DFT results

Ti3Au (P4/mmm), -1% biaxial strain in the (001) plane | r2SCAN meta-GGA | (001) out-of-plane strain 1.553 %
MgBaB2O5 (C2, monoclinic) | HSE06 hybrid DFT | calculated lowest direct bandgap 6.435 eV
In3Al2ScSe6 (Cm, monoclinic) | DFT (PBEsol) | transverse elastic wave velocity in the polycrystal 2.176 km s⁻¹ | elastic Debye temperature θ_D 252.9 K
ordered CuGaSe1.5S0.5 (C2, monoclinic) | HSE06 hybrid DFT (remark: doubtful: two programs disagree under PBEsol) | longest S bond length in the first coordination shell 2.318 Å
BeMg2Te3 (Cc, monoclinic) | MACE-MPA-0 (machine-learned potential) | enthalpy of formation -0.70 eV atom⁻¹
NiCuTe (F-43m) | DFT-LDA | atomic volume 15.7 Å³ per atom
Pt3Ta5 (Cmmm, orthorhombic) | DFT (PBEsol) | N(E) within ~0.2 eV of E_F 0.771 states/eV per atom | arithmetic mean of the Voigt and Reuss shear moduli 67.07 GPa | VRH-averaged elastic modulus E 184.7 GPa | Poisson's ratio (Hill) 0.377 | longitudinal wave speed c_L in a polycrystal 4.247 km s⁻¹ | transverse elastic wave velocity in the polycrystal 1.889 km s⁻¹
ordered RbLiSe0.5Te0.5 (P4mm, tetragonal) | DFT (PBEsol) (remark: without LO-TO splitting) | highest optical phonon frequency at Γ 339 1/cm
GaCl (gallium monochloride) (Cmcm, orthorhombic), +1.6% [001] uniaxial strain | PET-OMat-S+D3(BJ) (machine-learned potential) (remark: doubtful: it relaxed to a cell whose proportions differ from the given one's by over 8%; without LO-TO splitting) | highest optical phonon frequency at Γ 308 1/cm
Hf2Sc2O7 (Fd-3m, cubic) | DFT (PBEsol) | enthalpy of formation -3.37 eV atom⁻¹
LiLaO2 (R-3m) | HSE06 hybrid DFT | lowest ω_opt(Γ) (< 0 if imaginary) 171.9 1/cm
AlCoRu (Cmcm, orthorhombic), +1.6% (001) biaxial strain | PET-OMat-S (machine-learned potential) (remark: without LO-TO splitting) | highest optical phonon frequency at Γ 401 1/cm
Cd2Mg3Sr (P6/mmm, hexagonal) | PET-OMat-S (machine-learned potential) | bulk modulus B 33 GPa
CuZrHf2N (P4/mmm, tetragonal) | HSE06 hybrid DFT | calculated E_g 0.00 eV
Zn5CdSe3Te3 (P3m1, trigonal) | PET-OMAD-S (machine-learned potential) (remark: without LO-TO splitting) | highest optical phonon frequency at Γ 227 1/cm
LiAlS2 (lithium aluminum disulfide) (I-42d, tetragonal) | PET-OMat-S (machine-learned potential) | arithmetic mean of the Voigt and Reuss shear moduli 24.07 GPa | VRH-averaged elastic modulus E 61.42 GPa | single-crystal elastic constant C11 67.96 GPa | single-crystal elastic constant C12 28.88 GPa | single-crystal elastic constant C13 38.34 GPa | single-crystal elastic constant C33 64.97 GPa